Computed values

r²SCAN run on SrO (P63/mmc), +2% biaxial strain in the (11-20) plane, other dimensions held finished: hole eff. mass (directional harmonic avg.) = 0.857 mₑ, median optical transition energy E_med = 8.691 eV, strain-induced change in total energy = 8.743 meV per atom, half-trace of the in-plane stress tensor (compression negative) = 4.198 GPa
SCAN run on YbFCl (P4/nmm), under an applied pressure of 12 GPa finished: electron band mass = 0.44 mₑ
GAM run on potassium ruthenium fluoride K₂RuF₆ (P3̄m1) finished: cell volume per atom = 15.6 Å³/atom
optB88-vdW run on Ti4VGa3 (I4/mmm) (remark: doubtful: it includes the strain energy of another functional's geometry) finished: E_f = -0.38 eV per atom